DFT results

When a regular Si-Si bond with added 2 F near the interface of SiO2 on relaxed Si0.5Ge0.5(001) (in the Si0.5Ge0.5, 0.7 Å away from interface 2) is calculated with TASK (remark: one site in one model; shallow levels aren't counted), the stable charge across the gap of Si0.5Ge0.5 is 0.00 e.
When a Si dangling bond (backed by one Ge, one O and one Si) with Sb in place of the Si near the interface of HfO2/SiO2 on Si0.5Ge0.5(001) strained to Si (0.6 Å inside Si0.5Ge0.5 from interface 1, the top Si0.5Ge0.5 (001) surface capped by SiO2) is calculated with DFT (r2SCAN) (remark: one site in one model; shallow levels aren't counted), the stable charge across the gap of Si0.5Ge0.5 is 0.00 e.